DFT results

Q: What does LDA give for the α-Ga2O3 (0001) surface (R-3c, no. 167) (6.7 Å thick film)?
A: The surface energy per unit area is 1.47 J m-2.

Q: What does vdW-DF-C09 give for the GaZnMg4 (110) surface (P4/mmm, no. 123) (4.6 Å thick film) (remark: doubtful: it includes the strain energy of another functional's geometry)?
A: The surface energy per unit area is 0.96 J m-2.

Task: estimate the HSE06 result for the (10-10) surface of ScRhAs (P-62m) (11.4 Å film) (remark: doubtful: it includes the strain energy of another functional's geometry).
Answer: surface energy per unit area 1.67 J m-2

Q: What does HSE06 give for the CdSiN2 (110) surface (I-42d, no. 122) (6.7 Å thick film)?
A: The surface energy per unit area is 1.89 J m-2.